[DFT (PBEsol)] GaY2BP4 (space group Pm, no. 6): average volume per atom = 18.6 Å^3/atom